{"formula": "low-density a-InGaZnO4 model with ρ = 5.53 g·cm⁻³", "case": "O atom (bonded to 1 In, 1 Ga and 1 Zn; 3.35 Å from the defect) at an O vacancy (charge +2; the missing O was bonded to 1 In, 1 Ga and 2 Zn; nearest metals Zn at 1.5 Å, Ga at 2.3 Å, In at 2.4 Å, Ga at 3.2 Å and Zn at 3.3 Å)", "xc": "LAK on r2SCAN geometries", "remark": "such values missed their lab check; a learned potential made the glass", "C_Q(¹⁷O) [MHz]": 3.93}
{"formula": "amorphous In-Ga-Zn oxide (In:Ga:Zn = 5:1:6)", "case": "O atom (bonded to 1 Ga and 2 Zn; to 1 In, 1 Ga and 1 Zn without the defect; 2.75 Å from the defect) at an O vacancy holding one H (charge -1; as H on metal; the missing O was bonded to 2 In and 2 Zn; nearest metals Zn at 1.8 Å, In at 1.9 Å, In at 1.9 Å, Zn at 2.5 Å and Zn at 3.1 Å)", "xc": "LAK on r2SCAN geometries", "remark": "such values missed their lab check; a learned potential made the glass; the structure isn't a minimum in HSE06; metals trap two of the electrons, and in HSE06 such forms are almost never as stable as charge +1", "C_Q(¹⁷O) [MHz]": 2.27}
{"formula": "amorphous In-Ga-Zn-O (In:Ga:Zn = 4:1:1)", "case": "O atom (bonded to 2 In and 1 Ga; 2.73 Å from the defect) at interstitial H (charge +1; as a hydroxyl; nearest metals Zn at 2.5 Å, In at 2.6 Å, In at 2.6 Å, In at 3.3 Å and Zn at 3.4 Å)", "xc": "LAK on r2SCAN geometries", "remark": "such values missed their lab check; a learned potential made the glass", "C_Q(¹⁷O) [MHz]": 4.94}
{"formula": "amorphous InGaO_x (In/Ga = 2/1)", "case": "O atom (bonded to 3 In and 1 Ga at 2.06 to 2.26 Å), sample 5, generated by quenching, no defect introduced", "xc": "r2SCAN with semicore states", "remark": "such values missed their lab check; a learned potential made the glass", "C_Q(¹⁷O) [MHz]": -1.66}
{"formula": "amorphous GaZnO_x (Ga/Zn = 5/1)", "case": "O atom (bonded to 3 Ga; 3.04 Å from the defect) at an O vacancy holding one H (charge -1; as H on metal; the missing O was bonded to 3 Ga and 1 Zn; nearest metals Ga at 1.6 Å, Ga at 1.7 Å, Ga at 2.3 Å, Zn at 2.6 Å and Ga at 3.4 Å)", "xc": "LAK on r2SCAN geometries", "remark": "such values missed their lab check; a learned potential made the glass; metals trap two of the electrons", "C_Q(¹⁷O) [MHz]": 5.82}
{"formula": "amorphous In-Ga-Zn-O (In:Ga:Zn = 3:2:1)", "case": "O atom (bonded to 2 In and 2 Ga; to 2 In and 1 Ga without the defect; 2.73 Å from the defect) at interstitial H (charge -1; as H on metal; nearest metals Zn at 1.8 Å, In at 1.8 Å, In at 2.7 Å, Zn at 3.3 Å and Zn at 3.3 Å)", "xc": "r²SCAN", "remark": "such values missed their lab check; a learned potential made the glass; usually not the lowest form at this charge; the sign means little, as η is near 1", "C_Q(¹⁷O) [MHz]": -2.68, "quadrupole asymmetry parameter η": 0.95}
{"formula": "amorphous In-Ga-Zn-O (In:Ga:Zn = 3:1:1)", "case": "O atom (bonded to 1 In, 2 Ga and 1 Zn; 3.99 Å from the defect) at interstitial H (charge -1; as a hydroxyl; nearest metals Zn at 2.3 Å, In at 2.4 Å, In at 2.5 Å, In at 3.0 Å and In at 3.2 Å)", "xc": "r²SCAN", "remark": "such values missed their lab check; a learned potential made the glass; it may ionize in a larger cell; metals trap two of the electrons, and in HSE06 such forms are almost never as stable as charge +1", "C_Q(¹⁷O) [MHz]": 3.48, "quadrupole asymmetry parameter η": 0.88}
{"formula": "amorphous In-Ga-Zn oxide (In:Ga:Zn = 4:2:3)", "case": "O atom (bonded to 3 In and 1 Ga; 3.40 Å from the defect) at an O vacancy with one H 3.4 Å away (charge -1; as H on metal; the missing O was bonded to 1 In, 1 Ga and 2 Zn; the metals nearest to the vacant site are In at 1.4 Å, In at 2.1 Å, In at 2.1 Å, Zn at 3.0 Å and Ga at 3.4 Å)", "xc": "r²SCAN", "remark": "such values missed their lab check; a learned potential made the glass; metals trap two of the electrons, and in HSE06 such forms are almost never as stable as charge +1; the sign means little, as η is near 1", "C_Q(¹⁷O) [MHz]": -1.45, "quadrupole asymmetry parameter η": 0.90}
{"formula": "amorphous In-Ga-Zn oxide (In:Ga:Zn = 2:3:1)", "case": "O atom (bonded to 1 In, 1 Ga and 1 Zn at 1.85 to 2.11 Å), defect-free, quenched sample 7", "xc": "r2SCAN with semicore states", "remark": "such values missed their lab check; a learned potential made the glass", "C_Q(¹⁷O) [MHz]": 3.91}
{"formula": "amorphous In-Ga-Zn-O (In:Ga:Zn = 1:4:1)", "case": "O atom (bonded to 3 Ga at 1.85 to 1.98 Å), sample 8, generated by quenching, no defect introduced", "xc": "r2SCAN with semicore states", "remark": "such values missed their lab check; a learned potential made the glass", "C_Q(¹⁷O) [MHz]": 6.07}
{"formula": "amorphous InGaO_x (In/Ga = 1/2)", "case": "O atom (bonded to 2 In and 1 Ga at 1.83 to 2.16 Å), sample 6, generated by quenching, no defect introduced", "xc": "LAK on r2SCAN geometries", "remark": "such values missed their lab check; a learned potential made the glass", "C_Q(¹⁷O) [MHz]": 3.80}
{"formula": "amorphous In2O3", "case": "O atom (bonded to 4 In; 3.10 Å from the defect) at an O vacancy (charge +2; the missing O was bonded to 3 In; nearest metals In at 2.2 Å, In at 2.3 Å, In at 2.4 Å, In at 3.1 Å and In at 3.2 Å)", "xc": "LAK on r2SCAN geometries", "remark": "such values missed their lab check; a learned potential made the glass", "C_Q(¹⁷O) [MHz]": -2.29}
{"formula": "amorphous GaZnO_x (Ga/Zn = 1/1)", "case": "O atom (bonded to 3 Ga; 2.50 Å from the defect) at interstitial H (charge -1; as H on metal; nearest metals Zn at 1.6 Å, Ga at 2.1 Å, Ga at 2.4 Å, Zn at 3.0 Å and Zn at 3.1 Å)", "xc": "r²SCAN", "remark": "such values missed their lab check; a learned potential made the glass; usually not the lowest form at this charge", "C_Q(¹⁷O) [MHz]": 5.95, "quadrupole asymmetry parameter η": 0.14}
{"formula": "amorphous InZnO_x (In/Zn = 2/1)", "case": "O atom (bonded to 3 In and 1 Zn; 3.81 Å from the defect) at interstitial H (charge -1; as H on metal; nearest metals Zn at 1.8 Å, In at 1.9 Å, Zn at 2.3 Å, Zn at 2.9 Å and In at 3.5 Å)", "xc": "LAK on r2SCAN geometries", "remark": "such values missed their lab check; a learned potential made the glass; usually not the lowest form at this charge; the sign means little, as η is near 1", "C_Q(¹⁷O) [MHz]": 2.80}
{"formula": "amorphous In-Ga-Zn oxide (In:Ga:Zn = 1:3:2)", "case": "O atom (bonded to 2 In, 1 Ga and 1 Zn at 1.93 to 2.20 Å), defect-free, quenched sample 8", "xc": "LAK on r2SCAN geometries", "remark": "such values missed their lab check; a learned potential made the glass", "C_Q(¹⁷O) [MHz]": 2.43}
{"formula": "amorphous Ga-Zn oxide (Ga:Zn = 1:5)", "case": "O atom (bonded to 4 Zn at 1.93 to 2.08 Å), defect-free, quenched sample 6", "xc": "LAK on r2SCAN geometries", "remark": "such values missed their lab check; a learned potential made the glass", "C_Q(¹⁷O) [MHz]": -1.97}